When uranium rhodium carbide (U₂RhC₂) (No. 139) is calculated with DFT (PBEsol), the density of states within about 0.2 eV of the Fermi level is 1.627 states/eV per atom, the spin polarisation near the Fermi level is 53.65 % and the largest spin moment on one atom is 0.613 μB. We ran vdW-DF-cx on a (001) film of Ba3Pd3Cu (about 15 Å thick (on the ordered crystal's own axes), with Pt for the outermost Pd) and found that its density of states within about 0.2 eV of the Fermi level is 0.301 states/eV per atom. When the (100) face of Ti₅In₂Sn intermetallic (No. 139) (d_slab = 4.1 Å) is calculated with r2SCAN meta-GGA, the density of states within about 0.2 eV of the Fermi level is 1.259 states/eV per atom. When the (100) face of SrMg₂AuGa intermetallic (No. 107) (d_slab = 4.4 Å) is calculated with HSEsol, the density of states within about 0.2 eV of the Fermi level is 0.549 states/eV per atom. When the (101̄0) face of ruthenium monoboride (RuB) (No. 194) (d_slab = 12.3 Å) is calculated with vdW-DF-C09, the density of states within about 0.2 eV of the Fermi level is 0.421 states/eV per atom. When the (112̄0) face of TiAuAl intermetallic (No. 194) (d_slab = 6.6 Å) is calculated with MGGAC, the density of states within about 0.2 eV of the Fermi level is 0.993 states/eV per atom. We ran HSE06 hybrid DFT on the (101̄0) face of ScPtNiGa intermetallic (No. 186) (d_slab = 3.6 Å) (remark: doubtful) and found that its density of states within about 0.2 eV of the Fermi level is 0.488 states/eV per atom. We ran HSEsol on the (100) face of strontium iridium silicide (SrIrSi) (No. 129) (d_slab = 12.2 Å) and found that its density of states within about 0.2 eV of the Fermi level is 0.542 states/eV per atom. We ran HSEsol on zinc indium antimonide (Zn₂InSb₂) (No. 164) and found that its density of states within about 0.2 eV of the Fermi level is 0.295 states/eV per atom. When IrCoCuAl (F-43m) is calculated with optPBE-vdW, the density of states within about 0.2 eV of the Fermi level is 1.088 states/eV per atom, the mean Fermi velocity is 2.684 10⁵ m/s, the spin polarisation near the Fermi level is -60.49 % and the largest spin moment on one atom is 0.876 μB. We ran DFT (PBEsol) on the (010) face of Co₂Pd₆Ni intermetallic (No. 69) (d_slab = 11.1 Å) and found that its density of states within about 0.2 eV of the Fermi level is 1.114 states/eV per atom, its spin polarisation near the Fermi level is -61.50 % and its largest spin moment on one atom is 2.100 μB. When the (100) face of Sc₃Ir₂Cu intermetallic (No. 65) (d_slab = 6.8 Å) is calculated with HSE06 hybrid DFT, the density of states within about 0.2 eV of the Fermi level is 0.555 states/eV per atom. We ran r2SCAN meta-GGA on a (100) film of Fe₂CoPdNi₂ intermetallic (thickness ≈ 11 Å, indices referred to the ordered cell, Mn substituted for the outermost Ni) and found that its density of states within about 0.2 eV of the Fermi level is 0.658 states/eV per atom, its spin polarisation near the Fermi level is -57.63 % and its largest spin moment on one atom is 4.123 μB. When the (001) face of uranium technetium carbide (UTcC₂) (No. 62) (d_slab = 5.5 Å) is calculated with DFT (PBEsol), the density of states within about 0.2 eV of the Fermi level is 1.358 states/eV per atom. When the (110) face of niobium vanadium carbide (Nb₂V₂C₃) (No. 12) (d_slab = 8.7 Å) is calculated with vdW-DF2, the density of states within about 0.2 eV of the Fermi level is 0.642 states/eV per atom. We ran DFT (PBEsol) on a (001) film of ZrTaSi (about 7 Å thick (on the ordered crystal's own axes), with Nb for the outermost Zr) and found that its density of states within about 0.2 eV of the Fermi level is 0.563 states/eV per atom. When the (110) face of palladium silver oxide (Pd₄AgO₈) (No. 12) (d_slab = 10.4 Å) is calculated with r2SCAN meta-GGA, the density of states within about 0.2 eV of the Fermi level is 0.559 states/eV per atom. When the (0001) face of TaNi₃ intermetallic (No. 194) (d_slab = 8.5 Å) is calculated with r²SCAN+rVV10, the density of states within about 0.2 eV of the Fermi level is 0.638 states/eV per atom. When the (101) surface of AuIn8 (I4/mmm) (8.2 Å film) is calculated with r2SCAN meta-GGA (remark: doubtful: this method may have relaxed the cell to another structure than the given one), the density of states within about 0.2 eV of the Fermi level is 0.346 states/eV per atom. We ran HSE06 hybrid DFT on the (010) face of Zr₂Co₂Al intermetallic (No. 71) (d_slab = 15.6 Å) and found that its density of states within about 0.2 eV of the Fermi level is 0.474 states/eV per atom. We ran DFT-LDA on the (110) face of MgYPd₂ intermetallic (No. 123) (d_slab = 9.5 Å) and found that its density of states within about 0.2 eV of the Fermi level is 0.432 states/eV per atom. When the (110) surface of Hf3Au5 (P4/mmm) (9.9 Å film) is calculated with HSE06 hybrid DFT, the density of states within about 0.2 eV of the Fermi level is 0.297 states/eV per atom. When MgYPdAg intermetallic (No. 216) is calculated with r²SCAN+D3(BJ), the density of states within about 0.2 eV of the Fermi level is 0.609 states/eV per atom and the mean Fermi velocity is 6.313 10⁵ m/s. When the (110) face of La₄PdAg₃ intermetallic (No. 123) (d_slab = 5.3 Å) is calculated with AM05, the density of states within about 0.2 eV of the Fermi level is 1.415 states/eV per atom.